Formula; Space group; System; Theory; Electron affinity [eV]; measured
AuGaSTe; R3m; (11-20) surface, 4.3 Å film; DFT (PBE); 3.71; -
beta-Sn3N4; P63/m; (0001) surface, 3.5 Å film; DFT (PBE); 4.91; -
CdZnO2; P3m1; (11-20) surface, 10.1 Å film; DFT (PBEsol); 5.11; -
MgZnO2; Pmn21; (100) surface, 9.8 Å film; PW91; 3.42; -
LiBiO3; R-3c, #167; (11-20) face, thickness t = 5.4 Å; DFT (PBE); 6.65; -
Ga4P2AsSb; R3m, #160; (11-20) face, thickness t = 6.1 Å; DFT (r2SCAN); 4.81; -
Al4As3Sb; R3m, #160; (11-20) face, thickness t = 8.3 Å; DFT (PBE); 4.17; -
4H-GaSe; -; 2D sheet, thickness of 3 layers; HSE06@PBE; 3.76; GaSe (phase not stated): electron affinity 3.35 eV